DFT results

compound & case & functional & remark & result \\
\hline
bare Si(001)-2×1 & band of the Si-P stretch of PH2 bonded to Si (mixed with the motion of the slab's own bonds; one mode per cell) at the reacting site after the step PH3(g) → PH2* + H* (at the two atoms of one dimer (bare Si and bare Si)), simulation cell of 2.4 nm² & GGA-PBEsol & not checked against measurements; the product may have lower forms & infrared intensity (per cell, field normal to the surface) 2.4 km/mol \\
hydroxylated α-cristobalite SiO$_2$(101) (single silanols, 4.9 OH/nm²) & band of the umbrella of CH3 bonded to Si (one mode per cell) at the reacting site after the step O-H* + SiMe2(NMe2)2 → O-SiMe(NMe2)2* + CH4, simulation cell of 1.6 nm² & GGA-PBEsol & not checked against measurements; the product may have lower forms; rough, from few k-points & infrared intensity (per cell, summed over both in-plane directions) 41 km/mol \\